Calculated properties

HISS run on interstitial H near the interface of amorphous SiO2 on amorphous InGaZnO4 (model 2), 3.5 Å into the amorphous InGaZnO4 from interface 2, bonded to 1 O at charge +1, bonded to 1 Ga + 1 In at charge -1, Fermi level at the VBM of amorphous InGaZnO4, against H2 molecules (remark: one site in one model; its depth differs with its charge; not checked against measurements) finished: formation energy, charge state +1 = -4.15 eV
r2SCAN-D4//PBE0-D3(BJ) run on gas-phase reaction GaCl(OiPr)2 → GaCl(OiPr) + OiPr (remark: not checked against measurements) finished: BDE_298 = 343.9 kJ mol⁻¹
r2SCAN+rVV10 run on bare Cu(111), tetrakis(ethylmethylamido)hafnium adsorbed on a full inhibitor layer of 3-hexyne (bound by hexyne → C6H9* + ½ H2; 2.7 per nm²), 1.48 nm² cell (remark: not checked against measurements) finished: molecular adsorption energy, E(surface + molecule) − E(surface) − E(molecule) = -0.81 eV
rev-vdW-DF2 on r2SCAN+rVV10 geometries run on one Re atom on an ideal, vacancy-free GaS ML membrane (freestanding) (remark: the same calculation in r2SCAN+rVV10 missed its lab check; may not be converged; a second code binds it more weakly; the highest hop lies on one face, not in the crossing) finished: transition-state energy for penetration relative to the free atom = -0.18 eV
RPBE//rev-vdW-DF2 run on adlayer of TiCp on N/Ti-terminated TiN(100), 1.07 nm² cell (remark: not checked against measurements; lies above a mixture of thinner and denser layers in rev-vdW-DF2) finished: ΔEf per adsorbate at 1.9 nm^-2 vs. Ti(s), CH4(g), H2(g), mean = 6.14 eV
ωB97M-V//r2SCAN+rVV10 run on MgF2(110), reaction Mg(PMe3)* + 2 F* → Mg vacancy + MgF2(PMe3)(g) at a top Mg atom (originally bonded to 5 F), 1.58 nm² cell (remark: not checked against measurements) finished: energy required for desorption of the etch product = 6.30 eV
rev-vdW-DF2 run on SiCl4* dissociation to SiCl3* + Cl* on Si-terminated PtSi(011) (cell axes ordered b < a < c) (remark: not checked against measurements) finished: ΔE of reaction with adsorbates at infinite separation = -1.49 eV
PBEsol ΔSCF on r2SCAN geometries run on c-elemental silicon, Na in an interstitial position adjacent to Ge on a lattice site, charge +1, atom: Na with 1 Ge at 2.51 Å and 9 Si at 2.51 to 2.79 Å, part of the defect (remark: such values missed their lab check, which had only other elements; one k-point can split like atoms by about 0.3 eV) finished: Na 1s binding energy minus that of interstitial sodium in charge state +1 = 0.02 eV
DFT-LDA run on perovskite cell of 4 SrTiO3 units with 3 of its strontium atoms replaced by barium, lowest arrangement found, (001) film clamped to the lattice of SrRuO3, space group P4mm (remark: not checked against measurements; for one orientation of the dopants) finished: elastic strain energy relative to the stress-free state = 23.0 meV per formula unit, ⟨σ∥⟩ (tension positive) = -4.6 GPa, biaxial strain ε (ε > 0 for tension) = -1.54 %
DFT (PBEsol) run on interstitial F at the (112)[1-10] symmetric tilt grain boundary in C11b MoSi2, one solute atom per 0.82 nm² (remark: not checked against measurements) finished: Rice-Wang change in work of separation per solute atom, solute at its most stable site on either fracture surface (negative if embrittling) = -2.88 eV
LAK on r2SCAN geometries run on amorphous Ga-Zn oxide (Ga:Zn = 5:1), O atom (bonded to 2 Ga and 1 Zn; 2.93 Å from the defect) at interstitial H (charge -1; as H on metal; nearest metals Ga at 1.6 Å, Ga at 2.5 Å, Ga at 2.8 Å, Ga at 3.0 Å and Ga at 3.3 Å) (remark: such values missed their lab check; a learned potential made the glass; usually not the lowest form at this charge) finished: C_Q(¹⁷O) = 3.83 MHz
PBEsol + non-self-consistent spin-orbit coupling on rescaled r2SCAN geometries run on Os in P63/mmc, free-standing 1.9 nm thick (10-10) film, 16 atomic layers, both faces Os-terminated and cut 0.79 Å above the next layer, 300 K, current along [0001] (remark: not checked against measurements; functionals differ widely on its moments) finished: ballistic conductance per unit width G/W = 21.0 G₀/nm, specific ballistic conductance Gb/A = 0.859 ×10¹⁵ S/m², ballistic conductance per unit area normalised by its bulk value = 0.617, conductivity relative to bulk at the same constant relaxation time = 0.404
B3LYP-D4/C-PCM with 12 explicit outer waters run on [Hf(HO2)(OH)3(H2O)2] dissolved in water, pentagonal bipyramidal, singlet, ligand bound by 1 O and 1 OH, protonated at coordinated O; ligand, in any protonation state: peroxide finished: average Hf–O(ligand) bond length = 2.105 Å, mean bond length from Hf to the ligand's OH = 2.256 Å, ⟨r(Hf–OOH)⟩ = 2.079 Å, mean bond length ⟨Hf–Ow⟩ = 2.286 Å, number of solute–outer water hydrogen bonds with the solute as donor = 7, number of H-bonds accepted by the solute from the outer waters = 6
PBEsol ΔSCF on r2SCAN+rVV10 geometries run on bare NiAl(110), Ti atom (bonded to 4 O, and to Ni of the surface) of intact adsorbed Ti(OMe)4, coverage 1.08 per nm² (remark: its lab check passed, but had no case like this; its calibration, in a metal, may not carry over; less sure for a transition metal in a compound) finished: Ti 2p3/2 core-electron binding energy (CEBE) from EF on a scale anchored to one measured line = 455.40 eV
harmonic transition-state theory on optB88-vdW//rev-vdW-DF2 run on loss of one H atom from adsorbed CH3N to the surface, forming CH2N* and H*, on Al-terminated Al3Ta(110) (remark: the same calculation in rev-vdW-DF2 missed its lab check on barriers) finished: log10 of the forward rate coefficient in s⁻¹ at 200 °C = 1.2, log10 of the forward rate coefficient in s⁻¹ at 300 °C = 3.3, log10 of the forward rate coefficient in s⁻¹ at 400 °C = 4.8, 300 °C reverse rate constant per site at unit coverages, log10(k/s⁻¹) = 11.5
r2SCAN on HSE06 geometries run on 4H-carborundum in P6_3mc, no. 186, Ta in an interstitial position, 4H polytype, charge 0, spin 1/2, about C3v symmetry, nucleus: Si with 4 C at 1.86 to 2.00 Å and 1 Ta at 2.47 Å, 2.47 Å from the atom with the most spin, mean of 3 alike (remark: the isotropic part lacks core polarization) finished: ²⁹Si Fermi contact term = 5.33 MHz, axial spin-dipolar term b of the ²⁹Si A-tensor (A∥ = a_iso + 2b) = -1.50 MHz
ωB97M-V//r2SCAN+rVV10 run on SiCl4 on AlN(10-10) with full OH coverage of the top Al atoms and full H coverage of the top N atoms (one per atom), coverage 1.08 per nm², intact (remark: not checked against measurements; the surface is metastable, as it has a lower form; at best metastable, as a reacted form is lower in r2SCAN+rVV10) finished: adsorption energy (negative if bound) = -0.71 eV
ωB97M-V/SMD//B3LYP-D4 run on Si-Si bond oxidation by H2SO5 in water (silicon cluster model SiH2(SiH3)-SiH3), 3 further explicit waters, etchant at 1 mol/L, its parts already together, one-step oxidation (remark: this method missed its lab check) finished: relative electronic energy of the pre-reactive complex (separated reactants set to zero) = -19.2 kJ mol⁻¹, electronic energy of the transition state relative to the separated reactants (2 Si-O bonds form, Si-Si breaks, O-O breaks and 2 H transfers) = 86.6 kJ/mol, Eel(product complex) − Eel(separated reactants) = -526.8 kJ mol⁻¹
HSE06 hybrid DFT run on monoclinic (P21/c) HfO2 with Ca on 9.38% of the cation sites and compensating vacancies on 4.69% of the O sites, stress-free, one quasi-random Hf29Ca3O61 cell (remark: not checked against measurements) finished: calculated band gap Eg (counting any defect levels) = 5.15 eV
TASK on r2SCAN geometries run on In-doped 3C-SiC (F-43m) with 6.25% of the C sites substituted (3.0×10²¹ cm⁻³), periodic array of neutral dopants, at the undoped r2SCAN lattice, no spin-orbit coupling (remark: not checked against measurements; the valence band edge is ill-defined) finished: valence band edge shift due to doping (lowest split component) = -0.574 eV, spectral weight w of the lowest-lying state split from the VB edge = 67 %, doping shift ΔEv of the second-lowest-energy component of the split VB edge = 2.070 eV, VBM spectral weight (second split component from the bottom) = 24 %
ωB97M-V/SMD//B3LYP-D4 run on the aqueous cleavage of the Si-Si bond of Si(SiH3)2(OH)-SiH3 (a cluster model of silicon) by HO2⁻ (keeping its O-O bond), 3 further explicit waters, etchant at 1 mol/L, associative path (remark: this method missed its lab check) finished: Eel(product complex) − Eel(separated reactants) = -143.6 kJ mol⁻¹
rev-vdW-DF2 run on the reaction SiBr2Cl* → SiBrCl* + Br* on Si-terminated C49-TiSi2(021) (axes a < c < b) (remark: not checked against measurements) finished: ΔE of reaction with adsorbates at infinite separation = -0.74 eV
HISS run on near-interface V_O in a Hf0.5Zr0.5O2/SiO2/Si(001) heterostructure, 1.7 Å into the amorphous SiO2 from interface 3, the second interface of SiO2 with Hf0.5Zr0.5O2, at a site bonded to 2 Si (remark: one site in one model; not converged with the cell's size; the same calculation in HSE06 missed its lab check) finished: spacing of the (q/q−1) and (q+1/q) charge transition levels, U_eff = ε(q/q−1) − ε(q+1/q), at q = +1 = -1.77 eV
LAK ΔSCF on r2SCAN geometries run on amorphous mixed oxide of indium, gallium and zinc in the atomic proportions 1:2:1, Ga atom (neighbours O at 1.82, 1.82, 1.85 and 1.90 Å; nearest metal Zn at 2.70 Å; 3.07 Å from the defect) at interstitial H (charge +1; as a hydroxyl; nearest metals Zn at 2.4 Å, Zn at 2.5 Å, Zn at 2.7 Å, Ga at 3.1 Å and Ga at 3.1 Å) (remark: not checked against measurements; a learned potential made the glass; without the cell's charged background, about 0.2 eV higher per unit of positive charge) finished: Ga 2p XPS binding energy shift vs. the mean over Ga atoms in the defect-free film = -0.12 eV
LAK ΔSCF on r2SCAN geometries run on amorphous In-Zn oxide (In:Zn = 1:1), metal atom (of those within 4 Å) whose 1s level changes most at an O vacancy (charge +2) (remark: not checked against measurements; a learned potential made the glass; without the cell's charged background, about 0.2 eV higher per unit of positive charge; some sites include a lasting rearrangement of the glass) finished: Zn 2p binding energy minus its mean value in the defect-free film (averaged over 9 Zn sites) = 0.47 eV, Zn 2p XPS binding-energy shift from the element's average in the defect-free film (lowest of 9 sites occupied by Zn) = -0.06 eV, Zn 2p core-level binding energy shift relative to the Zn average in the defect-free film (maximum over 9 sites where the atom is Zn) = 0.91 eV, ΔEB(Zn 2p) relative to the Zn average in the defect-free film (mean of the 3 sites coordinated to 3 O) = 0.73 eV, ΔEB(Zn 2p) relative to the Zn average in the defect-free film (mean of the 6 sites coordinated to 4 O) = 0.34 eV
r2SCAN+rVV10 run on a 6-atom Ir cluster on α-cristobalite SiO2(101) with 4.9 F per nm², lowest heaped or upright form finished: shortest Ir-Ir distance in the cluster = 2.29 Å, distance to the nearest surface O atom = 2.36 Å, net atomic charge summed over the cluster, Bader method = 0.08 e, total Hirshfeld spin moment of the cluster = 7.7 μB, metal–support adhesion energy of the whole cluster, with the free cluster held in its adsorbed shape (positive if bound) = 0.76 eV
a collision-limit estimate on ωB97M-V//PBE0-D3(BJ) run on the gas-phase reaction FeCpH(CO)2 → FeH(CO)2 + Cp (remark: not checked against measurements; unsure, as CCSD(T) disagrees; a ground state's spin is unsure) finished: upper-limit estimate of log10(k∞ / s⁻¹) at T = 200 °C = -20.3, upper-limit estimate of log10(k∞ / s⁻¹) at T = 300 °C = -12.8, upper-limit estimate of log10(k∞ / s⁻¹) at T = 400 °C = -7.4
r2SCAN+rVV10 run on SiCO glass without hydrogen (carbon content 9 at.%, represented by Si42C10O64), one CH4 molecule, at one cell's bottleneck, in a ring of 7 Si and 7 O atoms, centred 2.31 Å from the nearest atom of the undisturbed glass, closest contact H to O 2.12 Å, at the transition state (remark: the glass is a bond-switching model) finished: harmonic wavenumber ν̃ of the 7th highest guest mode in a rigid glass matrix = 1360 cm⁻¹, harmonic wavenumber ν̃ of the 8th highest guest mode in a rigid glass matrix = 1350 cm⁻¹, harmonic wavenumber ν̃ of the 9th highest guest mode in a rigid glass matrix = 1330 cm⁻¹, harmonic wavenumber ν̃ of the 10th highest guest mode in a rigid glass matrix = 510 cm⁻¹, harmonic wavenumber ν̃ of the 11th highest guest mode in a rigid glass matrix = 460 cm⁻¹, harmonic wavenumber ν̃ of the 12th highest guest mode in a rigid glass matrix = 430 cm⁻¹
optB88-vdW//rev-vdW-DF2 run on CH3O* → CH3* + O* on Al/Rh-terminated RhAl(110) (remark: the same calculation in rev-vdW-DF2 missed its lab check) finished: activation energy (Ea) relative to the adsorbed reactant state = 1.32 eV
ωB97M-V//ωB97X-D3(BJ) run on the gas-phase dissociation GaH2(NMe2)⁺ → GaH2 + NMe2⁺ (remark: not checked against measurements; a ground state's spin is unsure; the ion is taken intact, though it has a lower isomer) finished: 0 K dissociation energy = 4.36 eV
scalar-relativistic MP2 run on isolated neutral V–Bi diatomic system, lowest electronic state found, relative to the separate atoms (remark: not checked against measurements; lacks spin-orbit coupling, which matters here) finished: interatomic potential energy U(r) at r = 1.8 Å = 6.335 eV, interatomic potential energy U(r) at r = 2 Å = 1.831 eV, interatomic potential energy U(r) at r = 2.2 Å = -0.368 eV
ωB97X-D3(BJ) run on gas-phase formation of BClF2 and BCl2F from BF3 and BCl3 via ligand exchange finished: entropy of reaction at 298 K and 1 bar = 18.9 J/(mol K), ZPE contribution to the enthalpy of reaction = -0.2 kJ mol⁻¹